Crystal & Space group & Case & Theory & Remark & Atomic p spin population ρ_p (PAW sphere) [electrons] \\
\hline
polar orthorhombic hafnium oxide & Pca21 & complex formed by a silicon atom occupying a hafnium lattice site and a nitrogen atom occupying an oxygen lattice site (SiHf–NO), charge 0, spin 1/2, on the O site with 3 Hf at a mean 2.10 Å, about C1 symmetry, nucleus: N with 1 Si at 1.83 Å and 2 Hf at 2.24 to 2.29 Å, part of the defect and with the most spin & HSE06 & this charge is never the stable one; the electron may be partly the host's own & 0.541 \\
wurtzite AlN & P63mc & Ge on Al's site next to Ge on Al's site, charge -1, spin 1/2, about Cs symmetry, nucleus: N with 3 Al at 1.86 to 1.89 Å and 1 Ge at 2.03 Å, 4.34 Å from the atom with the most spin, mean of 2 alike & HSE06 & this charge is never the stable one & 0.024 \\
α-alumina & R-3c & complex formed by a zinc atom occupying an aluminum lattice site and a fluorine atom occupying an oxygen lattice site (ZnAl–FO), charge -1, spin 1/2, about C1 symmetry, nucleus: O with 4 Al at 1.86 to 1.98 Å, 3.17 Å from the atom with the most spin & HSE06 & this charge is never the stable one & 0.025 \\
monoclinic zirconia & - & nickel atom occupying a zirconium lattice site (NiZr), charge -2, spin 1, about C1 symmetry, nucleus: O with 2 Zr at 2.01 to 2.09 Å and 1 Ni at 2.11 Å, 2.11 Å from the atom with the most spin & HSE06 & - & 0.027 \\
β-gallium oxide & C2/m & complex formed by the gallium vacancy and an indium atom occupying a gallium lattice site (VGa–InGa), charge -2, spin 1/2, on the Ga site with 4 O at a mean 1.84 Å and the Ga site with 6 O at a mean 2.00 Å, about Cs symmetry, nucleus: O with 2 Ga at 1.97 to 1.98 Å, with the most spin & HSE06 & - & 0.732 \\